Formula	System	Method	Lowest Γ-point optical phonon wavenumber [1/cm]
solid Ir(cod)(C5H5)	molecular crystal, space group P21/c, Z = 4 in the primitive cell, hypothetical structure based on the Co analogue	rev-vdW-DF2	34
solid Zr(C6H10NO)2(NEt2)2 (C6H10NO has SMILES CN=C(C)C=C(C)[O-])	molecular crystal, space group C2/c, 2 formula units per primitive cell	rev-vdW-DF2	23
solid Bi(C7H14NS2)3 (C7H14NS2 has SMILES CCCCN(CC)C(=S)[S-])	molecular crystal in the P1̄ structure, primitive cell of 2 formula units	rev-vdW-DF2	28